compound, system, theory, remark, lower limit of lg(r_TiN(100)/r_Si3N4) at 150 °C, lower limit of lg(r_TiN(100)/r_Si3N4) at 250 °C, lower limit of lg(r_TiN(100)/r_Si3N4) at 350 °C, log10(r_TiN(100)/r_Si3N4) upper bound (150 °C), log10(r_TiN(100)/r_Si3N4) upper bound (250 °C), log10(r_TiN(100)/r_Si3N4) upper bound (350 °C)
clean (100) face of TiN versus amorphous Si3N4 carrying 4.3 NH2 and 4.3 NH groups per square nanometer, "initial uptake of tricarbonyl(trimethylenemethane)ruthenium after the inhibitor bis(dimethylamino)dimethylsilane (100 Pa; a full layer wherever it stays), at 10 Pa precursor", transition-state theory on r2SCAN+rVV10 (no better than guessing on published processes), "this method missed its lab check on sticking probabilities; first steps on ideal surfaces, not a film's selectivity; one patch of a glass that a learned potential made; the limits are for a further step that takes 1 s or no time; the slab has a lower form; this approach missed its lab check on selectivity; uptake on TiN(100) may be too low", -11.1, -11.1, 2.3, 5.9, 6.6, 12.1